monoclinic MoVLaSrO6 (P21, no. 4) by DFT (r2SCAN) -> largest atomic moment 1.28 μB, magnetisation 0.00 T, lead of parallel spins over the best other order -115 meV per magnetic atom
orthorhombic Sc2SiSe (Cmcm, no. 63), spin-orbit: if heavy by DFT (r2SCAN) -> phonon-limited resistivity at 300 K along the best direction 21.30 μΩ cm, ratio of the highest to the lowest resistivity by direction 3.32, phonon-limited resistivity at 77 K by Ziman's formula in r2SCAN, with any correction for spin-orbit coupling 3.68 μΩ cm, rise of the phonon-limited resistivity with temperature at 300 K in r2SCAN, with any correction for spin-orbit coupling 0.387 % per K, Drude lifetime of the electrons at 300 K in r2SCAN, with any correction for spin-orbit coupling 16.3 fs, plasma energy in r2SCAN, with any correction for spin-orbit coupling 3.00 eV
hexagonal AlPtMn (P63/mmc, no. 194) by DFT (r2SCAN) -> shear modulus 55 GPa, Young's modulus 146 GPa
tetragonal MnW2 (I4/mmm, no. 139) by DFT (r2SCAN) -> density 15.68 g/cm³, energy above competing phases 214 meV/atom, cohesive energy 6.17 eV/atom, states at Fermi level 1.03 per eV per atom
trigonal Hf2CI2 (P-3m1, no. 164), (0001)-oriented surface by r²SCAN+D4 -> surface energy 0.1 J/m2
tetragonal Ga2Zn2SrN4 (P4/m, no. 83) by DFT (r2SCAN) -> bulk modulus 141 GPa
Mg8Ti3TaCO7N4 (P3m1) by DFT (r2SCAN) -> energy above competing phases 16 meV/atom, cohesive energy 5.80 eV/atom
YSbCl6 (R-3) by hybrid DFT (HSE06) -> computed least direct gap 3.91 eV, computed band gap with spin-orbit coupling 3.69 eV
tetragonal Bi2Ba4O (I4mm, no. 107) by r²SCAN+rVV10 -> lattice thermal conductivity along a at 300 K by the Boltzmann equation in r2SCAN 1.61 W/(m K), lattice thermal conductivity along b at 300 K by the Boltzmann equation in r2SCAN 1.61 W/(m K), lattice thermal conductivity along c at 300 K by the Boltzmann equation in r2SCAN 0.79 W/(m K), free path beyond which half of the heat is carried at 300 K by the Boltzmann equation in r2SCAN 15.3 nm, mean lattice thermal conductivity with one isotope of each element at 300 K by the Boltzmann equation in r2SCAN 1.33 W/(m K), share of the heat-carrying phonons' scattering that is by four-phonon collisions at 300 K by the Boltzmann equation in r2SCAN 12.0 %
cubic In4Li4Na12GeTe12 (I23, no. 197) by hybrid DFT (HSE06) -> formation energy -0.8 eV/atom
WMo2O6 (P-31m) by hybrid DFT (HSE06) -> volume 11 Å³/atom
rhombohedral Te3Se3 (R-3, no. 148) by r²SCAN+rVV10 -> shear modulus 11 GPa, Young's modulus 27 GPa
orthorhombic Cd3Cs2Te4 (Ibam, no. 72), carriers: both by HSE06 with spin-orbit coupling where it matters -> electron effective mass 0.20 m_e
monoclinic iridium ditelluride (C2/m, no. 12) by vdW-DF-cx -> density 10.34 g/cm³, energy above competing phases 15 meV/atom, states at Fermi level 0.32 per eV per atom [expt.: IrTe2 (P-3m1): density 10.3 g/cm³ (X-ray density)]
cubic SnBa4P4 (P-43n, no. 218) by hybrid DFT (HSE06) -> computed least direct gap 1.70 eV
orthorhombic Ir4NiW5 (Pmma, no. 51) by Meep, on r²SCAN -> wire-grid extinction ratio at 365 nm 46.8 dB, wire-grid transmittance at 365 nm 60 %